DFT results

Pd3PtGe4 (Pm) / r2SCAN / avg. distance from Pt to its 10 NNs: 2.742 Å / avg. distance from Pd to its 10 NNs: 2.743 Å